Crystal  Symmetry  Functional  Remark  Energy of mixing from LiSbSn2O6 and LiSbTi2O6 in the R3 structure [meV/atom]
LiSbTiSnO$_6$  R3  PBE0  doubtful: it includes the strain energy of another functional's geometry  23.82